Calculated properties

- SnSiC (P-3m1): HSE06 lowest ω_opt(Γ) (< 0 if imaginary) 82.39 cm^-1
- Mg2Cd2Hg2TeS5 (C2), +1.5% uniaxial strain along [010]: HSE06 computed minimum direct band gap 1.580 eV, energy difference ΔE with respect to the unstrained lattice 0.500 meV/atom, longitudinal stress in uniaxial tension (+) or compression (−) 0.416 GPa
- hexagonal cesium dibromoiodide (P63/mmc, no. 194): r2SCAN ε(0) 5.5
- tetragonal intermetallic BaLu2Ag3 (P4/mmm, no. 123): HSE06 DOS near E_F (about ±0.2 eV) 0.645 states/eV per atom